[DFT-r2SCAN] CaSnV2O8 [C2/m]: wavenumber of the highest-lying longitudinal polar phonon = 1016 cm^-1
[DFT-r2SCAN] Be2CaAs2 [P-3m1, No. 164]: wavenumber of the highest-lying longitudinal polar phonon = 501 cm^-1
[DFT-r2SCAN] Zr2TiO6 [P42/mnm]: wavenumber of the highest-lying longitudinal polar phonon = 761 cm^-1
[r²SCAN+U and HSE06] SrVO3 [P21/m]: wavenumber of the highest-lying longitudinal polar phonon = 894 cm^-1
[DFT-r2SCAN] SrPt(PO4)2 [C2/m]: wavenumber of the highest-lying longitudinal polar phonon = 1192 cm^-1
[DFT-r2SCAN] CdAg2SiSe2S2 [C2, No. 5]: wavenumber of the highest-lying longitudinal polar phonon = 519 cm^-1
[DFT-r2SCAN] Tl6Si2O7 [P-3]: wavenumber of the highest-lying longitudinal polar phonon = 1043 cm^-1
[r²SCAN and r²SCAN+rVV10] Ca5SnTe6 [C2/m]: wavenumber of the highest-lying longitudinal polar phonon = 221 cm^-1
[DFT-r2SCAN] ZrBa4N4 [P-1, No. 2]: wavenumber of the highest-lying longitudinal polar phonon = 652 cm^-1
[DFT-r2SCAN] CrLiCsO4 [P2_1/c, No. 14]: wavenumber of the highest-lying longitudinal polar phonon = 1008 cm^-1
[r²SCAN+U and PBEsol+U] SrMoSiO5 [C2/c]: wavenumber of the highest-lying longitudinal polar phonon = 975 cm^-1
[DFT-r2SCAN] WO3 [P2_12_12_1, No. 19]: wavenumber of the highest-lying longitudinal polar phonon = 1072 cm^-1